* single gas-phase pair of neutral Pd and W atoms, lowest-energy electronic solution found, head-on encounter, energy as ECM: scalar-relativistic PBE0 (remark: not checked against measurements) turning-point distance for a collision energy of 300 eV 0.953 Å, turning-point distance for a collision energy of 1000 eV 0.725 Å, turning-point distance for a collision energy of 3000 eV 0.534 Å
* wurtzite zinc oxide [#186], pair made of Mg at the Zn position and Na at the Zn position, in the q = -1 charge state: r2SCAN (remark: such values missed their lab check) ΔEB(O 1s) w.r.t. perfect bulk (initial-state approx., 1 atom, 1.3 Å from defect center) -1.56 eV, ΔEB(O 1s) w.r.t. perfect bulk (initial-state approx., 1 atom, 2.1 Å from defect center) -0.60 eV, initial-state chemical shift of the O 1s binding energy with respect to the defect-free host, averaged over 2 atoms located 2.7 Å from the center of the defect -1.22 eV, initial-state chemical shift of the O 1s binding energy with respect to the defect-free host, averaged over 2 atoms located 3.1 Å from the center of the defect -0.60 eV, ΔEB(O 1s) w.r.t. perfect bulk (initial-state approx., 1 atom, 3.6 Å from defect center) -1.15 eV, ΔEB(O 1s) w.r.t. perfect bulk (initial-state approx., 1 atom, 4.6 Å from defect center) -0.27 eV